Simulation summary

Ca2Ag4Sn3GeCl16 [P1]
functional: r2SCAN+rVV10
magnetic moment: 0.00 μB/atom

Mo6AlMg2BiO24 [R3, No. 146]
functional: r2SCAN meta-GGA
magnetic moment: 0.00 μB/atom

La3BiO3 [Pnnm]
functional: r2SCAN meta-GGA
magnetic moment: 0.00 μB/atom

Be2Pt3Lu [P6/mmm, No. 191]
functional: r2SCAN meta-GGA
magnetic moment: 0.00 μB/atom

Ta3AsS6 [P6322, No. 182]
functional: r2SCAN meta-GGA
magnetic moment: 0.00 μB/atom

SnBaS2 [C2/c, No. 15]
functional: DFT (PBEsol)
magnetic moment: 0.00 μB/atom

Co2ReSc12Si2Sb [Immm, No. 71]
functional: r2SCAN meta-GGA
remark: the magnetic order is undecided
magnetic moment: 0.00 μB/atom

ZnTi2O [Cmcm, No. 63]
functional: r2SCAN meta-GGA
remark: the magnetic order is undecided
magnetic moment: 0.00 μB/atom

PbCaS2 [Cmmm, No. 65]
functional: r2SCAN+rVV10
magnetic moment: 0.00 μB/atom

Cd2TeS [P3m1, No. 156]
functional: r2SCAN+rVV10
magnetic moment: 0.00 μB/atom

IrSi [P21/c]
functional: r2SCAN meta-GGA
magnetic moment: 0.00 μB/atom

A15 V3Sb [Pm-3n]
functional: DFT (PBEsol)
magnetic moment: 0.00 μB/atom

Ir3Nb [P63/mmc, No. 194]
functional: r2SCAN meta-GGA
magnetic moment: 0.00 μB/atom

BaSrCoUO6 [P-1]
functional: r2SCAN+U
magnetic moment: 0.00 μB/atom

GaTi2Mg2B5 [P-3m1, No. 164]
functional: r2SCAN meta-GGA
magnetic moment: 0.00 μB/atom

SnMg2Se4 [P4122, No. 91]
functional: r2SCAN+rVV10
magnetic moment: 0.00 μB/atom

A15 Nb
functional: r2SCAN meta-GGA
magnetic moment: 0.00 μB/atom

Co2Ge [I4/mmm, No. 139]
functional: r2SCAN meta-GGA
magnetic moment: 0.99 μB/atom

Al7Nb2Ta4 [R-3m, No. 166]
functional: r2SCAN meta-GGA
magnetic moment: 0.00 μB/atom

GeWO4 [P213, No. 198]
functional: r2SCAN meta-GGA
magnetic moment: 0.00 μB/atom

ZrMg2PbO6 [R3, No. 146]
functional: r2SCAN meta-GGA
magnetic moment: 0.00 μB/atom

Y2Ni4Al3 [Cmce]
functional: r2SCAN meta-GGA
magnetic moment: 0.00 μB/atom

BeSiAs2 [Pna21, No. 33]
functional: HSE06 hybrid DFT
magnetic moment: 0.00 μB/atom

MgNaP [P4/nmm, No. 129]
functional: r2SCAN meta-GGA
magnetic moment: 0.00 μB/atom